First-principles data

DFT-PBEsol gives Al4PAs2Sb (P3m1) (on the lattice of Ga4PAs2Sb) a directional harmonic mean hole mass ⟨1/m_h*⟩⁻¹ of 0.273 mₑ, a G_Hill of 35.95 GPa, an aggregate Young's modulus Y (VRH) of 92.51 GPa, an elastic modulus C11 of 125.4 GPa and an elastic modulus C12 of 50.46 GPa.
DFT-PBE predicts that CdPbTe₂ (#156) has a directional harmonic mean hole mass ⟨1/m_h*⟩⁻¹ of 0.522 mₑ.
PBE+D3(BJ) predicts that PbSiCl6 (P312) (+2.25% shear strain between [11-20] and [0001]) (remark: doubtful) has a directional harmonic mean hole mass ⟨1/m_h*⟩⁻¹ of 2.703 mₑ.
DFT-PBEsol predicts that K2SrC2O6 (R-3m) (on the lattice of K2CaC2O6) (remark: doubtful) has a directional harmonic mean hole mass ⟨1/m_h*⟩⁻¹ of 2.326 mₑ.
rev-vdW-DF2 gives Sn₄AsF₄Cl (#8) (at 1.5 GPa) (remark: doubtful: the gap is so narrow that the bands may be inverted) a directional harmonic mean hole mass ⟨1/m_h*⟩⁻¹ of 0.352 mₑ.
r²SCAN+D3(BJ) predicts that HfCl4 (P2/c) (remark: doubtful) has a directional harmonic mean hole mass ⟨1/m_h*⟩⁻¹ of 1.718 mₑ.
DFT-PBE predicts that HfSi₅N₈ (#6) has a directional harmonic mean hole mass ⟨1/m_h*⟩⁻¹ of 1.218 mₑ.
DFT-PBEsol gives LiCu4BiO4 (C2) (-0.5% biaxial strain in the (001) plane) a directional harmonic mean hole mass ⟨1/m_h*⟩⁻¹ of 1.529 mₑ, an E(ε) − E(0) of 0.216 meV atom⁻¹ and a half-trace of the in-plane stress tensor (compression negative) of -0.314 GPa.
DFT-PBEsol gives BaScBO₃F₂ (#190) a directional harmonic mean hole mass ⟨1/m_h*⟩⁻¹ of 4.070 mₑ, a G_Hill of 32.20 GPa, an aggregate Young's modulus Y (VRH) of 83.47 GPa, an elastic modulus C11 of 122.5 GPa and an elastic modulus C12 of 74.76 GPa.
TASK predicts that HfZr₂SnO₈ (#121) (remark: doubtful) has a directional harmonic mean hole mass ⟨1/m_h*⟩⁻¹ of 1.719 mₑ.
MS2 predicts that h-BN (#194) (+5.4% shear strain between [1-100] and [11-20]) has a directional harmonic mean hole mass ⟨1/m_h*⟩⁻¹ of 1.281 mₑ.
DFT (LDA) gives In₂GeSiO₇ (#8) (remark: doubtful) a directional harmonic mean hole mass ⟨1/m_h*⟩⁻¹ of 2.386 mₑ.
DFT (LDA) predicts that Li₂TaNbO₆ (#148) (remark: doubtful) has a directional harmonic mean hole mass ⟨1/m_h*⟩⁻¹ of 1.633 mₑ.
DFT-PBEsol predicts that Ba₃Zr₂O₇ (#139) (+3% shear strain between [110] and [001]) (remark: doubtful) has a directional harmonic mean hole mass ⟨1/m_h*⟩⁻¹ of 1.341 mₑ.
DFT-PBEsol gives Na2CsScF6 (I4/m) (remark: doubtful) a directional harmonic mean hole mass ⟨1/m_h*⟩⁻¹ of 2.720 mₑ.
DFT-r2SCAN predicts that M'-type LuTaO₄ (+0.5% uniaxial strain along [010]) has a directional harmonic mean hole mass ⟨1/m_h*⟩⁻¹ of 2.097 mₑ, an E(ε) − E(0) of 0.039 meV atom⁻¹ and a uniaxial stress (+ tensile, − compressive) of 0.589 GPa.
optB88-vdW predicts that B2NP (Amm2) has a directional harmonic mean hole mass ⟨1/m_h*⟩⁻¹ of 0.503 mₑ.
DFT-PBE predicts that Rb₃Bi (#225) (at 2 GPa) has a directional harmonic mean hole mass ⟨1/m_h*⟩⁻¹ of 0.742 mₑ.
DFT-PBE predicts that SnGeSi₂O₈ (#156) has a directional harmonic mean hole mass ⟨1/m_h*⟩⁻¹ of 1.998 mₑ.
DFT-PBE gives TaVO₅ (#11) (+2.4% biaxial strain in the (001) plane) a directional harmonic mean hole mass ⟨1/m_h*⟩⁻¹ of 2.310 mₑ, an E(ε) − E(0) of 7.684 meV atom⁻¹ and a half-trace of the in-plane stress tensor (compression negative) of 3.723 GPa.
DFT-PBEsol gives W3MoSe6Te2 (Pmm2) (remark: doubtful) a directional harmonic mean hole mass ⟨1/m_h*⟩⁻¹ of 0.576 mₑ.
DFT-PBEsol gives cubic perovskite BaZrO₃ (+2.4% uniaxial strain along [111]) a directional harmonic mean hole mass ⟨1/m_h*⟩⁻¹ of 1.191 mₑ, an E(ε) − E(0) of 5.506 meV atom⁻¹ and a uniaxial stress (+ tensile, − compressive) of 5.139 GPa.
WC predicts that CdZn₃O₄ (#38) (remark: doubtful: the gap is so narrow that the bands may be inverted) has a directional harmonic mean hole mass ⟨1/m_h*⟩⁻¹ of 0.169 mₑ.
DFT-r2SCAN gives La₂TaNbO₈ (#3) a directional harmonic mean hole mass ⟨1/m_h*⟩⁻¹ of 1.932 mₑ.
LDA (VWN) predicts that Sc₂BiO₄I (#123) has a directional harmonic mean hole mass ⟨1/m_h*⟩⁻¹ of 0.851 mₑ.
DFT-r2SCAN predicts that wurtz-stannite Li₂CdSnS₄ (+3% biaxial strain in the (010) plane, other dimensions held) has a directional harmonic mean hole mass ⟨1/m_h*⟩⁻¹ of 0.763 mₑ, an E(ε) − E(0) of 11.51 meV atom⁻¹ and a half-trace of the in-plane stress tensor (compression negative) of 2.674 GPa.
PBEsol+D3(BJ) predicts that Al₃B₅N₈ (#38) (at 2 GPa) (remark: doubtful) has a directional harmonic mean hole mass ⟨1/m_h*⟩⁻¹ of 1.125 mₑ.
DFT (LDA) gives cotunnite (PbCl₂) (+0.75% biaxial strain in the (010) plane) a directional harmonic mean hole mass ⟨1/m_h*⟩⁻¹ of 3.484 mₑ.
DFT-PBEsol gives gamma-Y₂Si₂O₇ (remark: doubtful) a directional harmonic mean hole mass ⟨1/m_h*⟩⁻¹ of 2.261 mₑ.
TPSS predicts that CdSnO₃ (#12) (-2.4% uniaxial strain along [010]) (remark: doubtful) has a directional harmonic mean hole mass ⟨1/m_h*⟩⁻¹ of 1.220 mₑ.
DFT-PBEsol predicts that high-temperature tetragonal NbPO₅ (remark: doubtful) has a directional harmonic mean hole mass ⟨1/m_h*⟩⁻¹ of 1.975 mₑ.
DFT-PBE gives Ga₃Sc₂InN₆ (#156) a directional harmonic mean hole mass ⟨1/m_h*⟩⁻¹ of 0.616 mₑ.